Compound  Symmetry  System  Theory  Remark  Result
gaseous SiCl2(py)  -  name: dichloro(pyridine)silicon  binary-encounter-Bethe (BEB) theory on G0W0 levels//ωB97X-D3(BJ)  not checked against measurements  total electron-impact ionization cross section at 10 eV 0.533 Å²; total electron-impact ionization cross section at 12 eV 1.72 Å²; total electron-impact ionization cross section at 15 eV 4.80 Å²; total electron-impact ionization cross section at 20 eV 10.1 Å²; total electron-impact ionization cross section at 30 eV 17.4 Å²; total electron-impact ionization cross section at 50 eV 23.0 Å²
hydroxylated β-Ga₂O₃(010) at a terminal OH coverage of 5.8 nm⁻² and a bridging OH coverage of 5.8 nm⁻²  -  C atom (in C5H7O2; bonded to 3 H and C; 2.8 Å above the adsorbate-free surface's top heavy atom) of reacted acetylacetone (enol) (split into C5H7O2 (on Ga) and H (on O)), surface coverage 0.73 nm⁻²  PBEsol ΔSCF on r2SCAN+rVV10 geometries  its lab check passed, but had no case like this; other products may be lower  core-level C 1s binding energy (from the vacuum level of the adsorbate-free surface, calibrated to one measured line) 290.57 eV
uncovered (111) face of platinum  -  surface Pt atom (bonded to 9 Pt, and to Cl of the adsorbate; level with the adsorbate-free surface's top heavy atom; one of 4 alike) beside the adsorbed product of the step SiH2Cl2 → SiH2Cl* + Cl*, surface coverage 0.94 nm⁻²  PBEsol ΔSCF on r2SCAN+rVV10 geometries  its lab check passed, but had no case like this; the program warned about the relaxation's electronic state; the product may have lower forms  core-level Pt 4f7/2 binding energy (from the Fermi level, calibrated to one measured line) 70.95 eV; core-level Pt 4f7/2 binding-energy shift (relative to the substrate's own line) -0.11 eV
amorphous ternary oxide containing gallium and zinc in a mole ratio of 1 to 2  -  Ga atom (neighbours O at 1.79, 1.82 and 1.86 Å; H at 1.68 Å; nearest metal Zn at 3.17 Å; 1.68 Å from the defect) at an O vacancy holding one H (charge +1; as H on metal; the missing O was bonded to 1 Ga and 2 Zn; nearest metals Ga at 1.8 Å, Zn at 1.9 Å, Zn at 2.4 Å, Zn at 3.3 Å and Zn at 3.4 Å)  LAK ΔSCF on r2SCAN geometries  not checked against measurements; a learned potential made the glass; without the cell's charged background, about 0.2 eV higher per unit of positive charge  core-level Ga 2p binding-energy shift (relative to its element's mean in the defect-free film) -0.14 eV
loss of one H atom from adsorbed RhH(CO)₄ to the Rh(111) surface, leaving Rh(CO)₄* and H*, at a hydrogen precoverage of 9.9 atoms per nm²  -  1.01 nm² surface supercell  harmonic transition-state theory on optB88-vdW//rev-vdW-DF2  the same calculation in rev-vdW-DF2 missed its lab check on clean surfaces' barriers; an adsorbed state may be short-lived; it may split as it lands; may be too fast, as any rise to the separated fragments isn't counted  log10 of the forward rate constant in s⁻¹ (200 °C) 13.0; log10 of the forward rate constant in s⁻¹ (300 °C) 13.1; log10 of the forward rate constant in s⁻¹ (400 °C) 13.1
cubic Ni₃Al  Pm3̄m, cubic  bromine trapped by the aluminum vacancy, nearest neighbors of Br: 12 Ni  r2SCAN  run without spin, though r2SCAN would give the crystal moments  Bader charge of Br -0.36 e; Bader volume of Br 15.3 Å³
transition state for conversion of Ta(CH₃)₃Cl₂ and PH₃ into Ta(CH₃)₂(PH₂)Cl₂ and CH₄ by homogeneous vapor-phase protonolysis  -  via the spin-singlet route  ωB97X-D3(BJ)  -  magnitude of the imaginary frequency 912 cm-1; Ta-H distance (additional bond between the two reactants) 1.95 Å; Ta-H Mayer bond order (additional bond between the two reactants) 0.22; total Hirshfeld charge on the first reactant's atoms -0.09 e
O vacancy with added H near the interface of Al-doped HfO₂/SiO₂ on Si(001)  -  0.5 Å into the amorphous SiO2 from interface 2, the first interface of SiO2 with HfO2  HSE06  one site in one model; the passivant doesn't stay bonded at the defect; includes a wider rearrangement of the stack; not checked against measurements  binding energy (positive if bound) relative to interstitial H 2.4 Å into the amorphous SiO2 (Fermi level at the CBM of Si) -0.71 eV
ordered Hf₀.₅Zr₀.₅O₂  Pc, monoclinic  complex of interstitial O and a W substitutional on Hf, polar orthorhombic phase, Hf and Zr in alternate (001) planes, charge 0, at a 3-fold site of O, C1 symmetry, local vibrational mode: the highest of 2, mainly a stretch of W-O  r2SCAN  -  share of the mode's kinetic energy (on the defect's O) 0.35; share of the mode's kinetic energy (on an O 2.44 Å from the defect's O) 0.18; share of the mode's kinetic energy (on an O 2.28 Å from the defect's O) 0.17; share of the mode's kinetic energy (on a nearby O) 0.06; share of the mode's kinetic energy (on an O 2.72 Å from the defect's O) 0.05; share of the mode's kinetic energy (on an O 2.54 Å from the defect's O) 0.02
cubic AuAl₂  Fm3̄m, cubic  unsupported Ø 0.57 nm nanowire with [110] axial orientation, made, Al₄Au₂ per period, 6 atoms in total  PBEsol + non-self-consistent spin-orbit coupling on rescaled r2SCAN geometries  partly reconstructed from the ideal cut; run without spin, though it may be magnetic  density of states at the Fermi level 0.456 states/(eV atom)
adsorbed AlI₃ on the mixed Al/Ni-terminated (110) surface of NiAl with an ethylcyclopentadienyl (EtCp) precoverage of 3.0 per nm²  -  1.64 nm² surface supercell  r2SCAN+rVV10//rev-vdW-DF2  the same calculation in rev-vdW-DF2 missed its lab check on clean surfaces; an adsorbed state may be short-lived; it may split as it lands  adsorption energy (negative if bound) -1.69 eV
cubic GaAs  -  complex of a Ga vacancy defect and a Si substitutional on Ga, charge -1, spin 1/2, about C1 symmetry, nucleus: As with 3 Ga at 2.45 Å, with the most spin  DD-PBE0 on HSE06 geometries  the isotropic part lacks core polarization  isotropic ⁷⁵As hyperfine coupling a 336 MHz; axial ⁷⁵As hyperfine coupling b (A∥ = a + 2b) 120 MHz